Within r²SCAN, La₅O₂NS₄ (C2/m, no. 12) is found to have an elastic constant (C46) of 1.6 GPa. Within r²SCAN, TiMo₂C₂ (C2/c, no. 15) is found to have an elastic constant (C46) of 29.1 GPa. Within r2SCAN+rVV10, C12H8F2N2 (P21/c) is found to have an elastic constant (C11) of 33.8 GPa, an elastic constant (C12) of 8.1 GPa, an elastic constant (C13) of 12.9 GPa, an elastic constant (C22) of 17.8 GPa, an elastic constant (C23) of 5.9 GPa and an elastic constant (C33) of 23.2 GPa. CsSb(SO₄)₂ (P2₁2₁2₁, no. 19) was studied in r²SCAN, where its elastic constant (C11) equals 67.2 GPa, its elastic constant (C12) equals 21.1 GPa, its elastic constant (C13) equals 15.7 GPa, its elastic constant (C22) equals 32.5 GPa, its elastic constant (C23) equals 13.5 GPa and its elastic constant (C33) equals 23.0 GPa.